First-principles data

Calculations on the (110) surface plane of monoclinic C2Ta2Ti (C2/c) (8.8 Å thick) with HSE yield a work function of 3.66 eV.
Calculations on a neutral vanadium-on-germanium antisite in orthorhombic GeSi2Ti2V (Cmmm) (36-site supercell, all Δμ = 0 relative to the elemental phases) with PET-OMAD-S (machine-learned potential) yield a defect formation energy of 0.53 eV.